DFT results

DFT-r2SCAN gives Au4In3Sb3 (space group P3m1) (-2% biaxial strain in the (0001) plane) a cell volume per atom of 24 Å3/atom.
DD-r2SCANH predicts that C3F6 (space group #2) (pressure: 2 GPa) has a calculated electronic band gap of 9.6 eV.
HSE06+D3(BJ) gives Cl (space group P21/c) a calculated electronic band gap of 3.6 eV.
DFT-r2SCAN predicts that CGa2Ti6 (space group #123) has an elastic stiffness coefficient c33 of 202.9 GPa, an elastic stiffness coefficient c44 of 86.97 GPa, a Poisson's ratio (Voigt–Reuss–Hill average) of 0.255, a polycrystalline longitudinal elastic wave velocity vl of 6.835 km s⁻¹, a transverse elastic wave velocity in the polycrystal of 3.919 km s⁻¹ and an elastic Debye temperature θD of 523.9 K.
DFT-r2SCAN gives SiTaTi (space group #189) an E_f of -0.7 eV/atom.
DFT-HSE06 gives Ca4Cu5In2Zn (space group #38) (lattice fixed to that of Ca4ZnCu5Al2) a density of states N(E) averaged over approximately EF ± 0.4 eV of 0.343 states/eV per atom.
PET-OMat-S (machine-learned potential) predicts that Hg3Se2Te3Zn2 (space group #44) has a Voigt–Reuss–Hill shear modulus of 16.67 GPa, an isotropic Young's modulus in the Voigt–Reuss–Hill (VRH) scheme of 43.99 GPa, a Poisson's ratio (Voigt–Reuss–Hill average) of 0.320, a polycrystalline longitudinal elastic wave velocity vl of 3.047 km s⁻¹, a transverse elastic wave velocity in the polycrystal of 1.569 km s⁻¹ and an elastic Debye temperature θD of 166.1 K.
rigid-ion Morse (force field) gives BaZrTi2O7 (space group C2) a lowest optical phonon frequency at Γ (imaginary shown as negative) of 47.53 cm-1.
DFT-HSE06 gives CaCu2GeS4 (space group #121) a calculated lowest direct bandgap of 2.627 eV and an optical transition energy (median) of 6.950 eV.
DFT-PBEsol gives AsBa2Ge2P3 (space group #5) (under uniaxial strain of +1.6% in the [001] direction) a strain energy of 1.481 meV/atom and a uniaxial normal stress (compression negative) of 1.153 GPa.
rev-vdW-DF2 gives WMo3S6Se2 (space group Imm2) (at 1 GPa) a cell volume per atom of 18 Å3/atom.
DFT (LDA) predicts that CCa2IrZn (space group #123) (pressure: 20 GPa) has a density of states N(E) averaged over approximately EF ± 0.2 eV of 0.430 states/eV per atom.